First-principles data

Compound & Case & Functional & Remark & Orders of magnitude by which uptake on Ru(0001) is faster than on SiOCH at 250 °C & Orders of magnitude by which uptake on Ru(0001) is faster than on SiOCH at 350 °C \\
\hline
bare Ru(0001) against SiOCH (modelled by methylated amorphous SiO$_{2}$ with 2.8 Si-CH$_{3}$ and 1.4 OH per nm²) & initial uptake of bis(ethylcyclopentadienyl)ruthenium after the inhibitor 1,2-ethanedithiol (100 Pa; a full layer wherever it stays), precursor supplied at 10 Pa & transition-state theory on r²SCAN+rVV10 (no better than guessing on published processes) & this method missed its lab check on sticking probabilities; first steps on ideal surfaces, not a film's selectivity; one patch of a glass that a learned potential made; the slab may have a lower form; this approach missed its lab check on selectivity; uptake on Ru(0001) is rough; uptake on SiOCH may be too high & 11.1 & 8.5 \\